Ga1 Ge1 O3 (P-31m), no spin / r2SCAN / ρ 5.08 g cm⁻³ / cohesive energy (E_coh) 4.87 eV/atom
Nb3 S6 Sb1 (P-6m2) / r2SCAN+rVV10 / ρ 4.74 g cm⁻³ / energy above the convex hull of competing phases 4 meV per atom / cohesive energy (E_coh) 5.28 eV/atom / density of states at the Fermi level 0.32 per eV per atom
Fe4 Pa1 Y1 (F-43m) / r2SCAN / ρ 9.30 g cm⁻³ / energy above the convex hull of competing phases 76 meV per atom / cohesive energy (E_coh) 4.80 eV/atom / density of states at the Fermi level 0.86 per eV per atom
V8WGe (R-3m), no spin / r2SCAN / ρ 8.16 g cm⁻³ / cohesive energy (E_coh) 5.06 eV/atom / density of states at the Fermi level 0.964 per eV per atom